Computed values

Q: What does MACE-MPA-0 (machine-learned potential) give for the neutral point defect V_Si (next to 2 Ni and 1 Si) in Sr2NiSi3 (Pmm2) (24-atom supercell, referenced to the pure elements)?
A: The formation enthalpy is 2.0 eV.

Task: estimate the PBEsol result for the neutral point defect V_Pt (site 1 of 3) in MnPt7 (I4/mmm) (32-atom supercell, Mn-rich conditions) (remark: doubtful).
Answer: formation enthalpy 1.2 eV

Q: What does r2SCAN give for the neutral point defect Si_i in ordered Sn0.375Ge0.4375Si0.1875 (Pm) (32-atom supercell, referenced to the pure elements)?
A: The formation enthalpy is 2.3 eV.

Task: estimate the PBEsol result for a neutral Zr-on-In antisite in Zr4Au3In (P4/mmm) (32-atom cell, from the pure elements).
Answer: formation enthalpy 0.9 eV

Task: estimate the SevenNet-l3i5 (machine-learned potential) result for the neutral point defect V_C (next to 6 Hf) in Hf2Zr2C3O (R-3m) (32-atom supercell, referenced to the pure elements).
Answer: formation enthalpy 1.5 eV

Task: estimate the SCAN result for the neutral point defect Se_Te in KAcSeTe (R3m) (28-atom supercell, referenced to the pure elements) (remark: doubtful: it includes the strain energy of another functional's geometry).
Answer: formation enthalpy -0.7 eV

Q: What does rev-vdW-DF2 give for the neutral point defect Al_Hf in HfNi4Al3 (P4/mmm) (32-atom supercell, referenced to the pure elements) (remark: doubtful: it includes the strain energy of another functional's geometry)?
A: The formation enthalpy is 0.0 eV.

Task: estimate the LDA result for a neutral In vacancy (site 5 of 5) in In5GaP2As4 (P3m1) (48-atom cell, from the pure elements) (remark: doubtful: it includes the strain energy of another functional's geometry).
Answer: formation enthalpy 3.3 eV

Q: What does LDA give for the neutral point defect V_Te (site 2 of 4) in MgCd6Se3Te4 (R3m) (42-atom supercell, referenced to the pure elements) (remark: doubtful: it includes the strain energy of another functional's geometry)?
A: The formation enthalpy is 2.9 eV.

Task: estimate the PBEsol result for the neutral point defect C_i in W2Si (I4/mcm) (24-atom supercell, Si-rich conditions).
Answer: formation enthalpy 2.6 eV

Task: estimate the r²SCAN-L result for the neutral point defect V_Ru in CeRu2P2 (I4/mmm) (25-atom supercell, referenced to the pure elements) (remark: doubtful: it includes the strain energy of another functional's geometry).
Answer: formation enthalpy 1.0 eV

Task: estimate the r²SCAN+SOC result for the neutral point defect V_Ti (site 2 of 5) in Ti12PtIn3 (P4/mmm) (32-atom supercell, referenced to the pure elements) (remark: doubtful: it includes the strain energy of another functional's geometry).
Answer: formation enthalpy 1.7 eV

Q: What does r2SCAN give for the neutral point defect Cu_i in ordered Cd0.75Zn0.25Te (Pmc21) (32-atom supercell, referenced to the pure elements) (remark: doubtful)?
A: The formation enthalpy is 2.0 eV.

Task: estimate the HSE06 result for the neutral point defect V_Ge (site 2 of 3) in Sn2Ge3SSe4 (Cm) (30-atom supercell, referenced to the pure elements) (remark: doubtful: it includes the strain energy of another functional's geometry).
Answer: formation enthalpy -0.2 eV

Q: What does PET-OMAD-S (machine-learned potential) give for a neutral Se vacancy (site 2 of 2) in Y6SiAs2Se3 (C2/m) (36-atom cell, from the pure elements)?
A: The formation enthalpy is 4.5 eV.

Q: What does HSE06 give for the neutral point defect V_Zn in BaSr2Zn (C2/m) (32-atom supercell, referenced to the pure elements) (remark: doubtful: it includes the strain energy of another functional's geometry)?
A: The formation enthalpy is 0.7 eV.

Q: What does r2SCAN give for the neutral point defect V_O (site 2 of 3) in double perovskite La2CoPtO6 (40-atom supercell, referenced to the pure elements)?
A: The formation enthalpy is 3.1 eV.

Q: What does HSE06 give for a neutral Ta vacancy (next to 7 Pt, 1 Rh and 4 Ta) in Ta6RhPt5 (Immm) (36-atom cell, from the pure elements) (remark: doubtful: it includes the strain energy of another functional's geometry)?
A: The formation enthalpy is 2.8 eV.

Q: What does PET-OMat-S (machine-learned potential) give for a neutral P-on-Ga antisite (next to 4 As) in Ga2Al5PAs6 (Cm) (28-atom cell, from the pure elements)?
A: The formation enthalpy is 2.3 eV.

Task: estimate the PBEsol result for the neutral point defect V_Br (site 6 of 6) in CsLi2YBr6 (P1) (30-atom supercell, referenced to the pure elements).
Answer: formation enthalpy 4.1 eV

Q: What does HSE06 give for the neutral point defect V_S (site 8 of 8) in ZrWMo2S8 (P3m1) (36-atom supercell, referenced to the pure elements) (remark: doubtful: it includes the strain energy of another functional's geometry)?
A: The formation enthalpy is 2.4 eV.

Task: estimate the r²SCAN+D3(BJ)+SOC result for the neutral point defect V_Mo (site 4 of 4) in ordered MoS1.5Se0.5 (R3m) (36-atom supercell, referenced to the pure elements) (remark: doubtful: it includes the strain energy of another functional's geometry).
Answer: formation enthalpy 6.0 eV

Q: What does r²SCAN+rVV10 give for a neutral Mo vacancy (site 3 of 3) in TaMo3Se6Te2 (P1) (24-atom cell, from the pure elements)?
A: The formation enthalpy is 4.2 eV.

Task: estimate the PET-OMat-S (machine-learned potential) result for the neutral point defect V_Sb (site 2 of 4) in In2AlPSb2 (P3m1) (48-atom supercell, referenced to the pure elements).
Answer: formation enthalpy 1.5 eV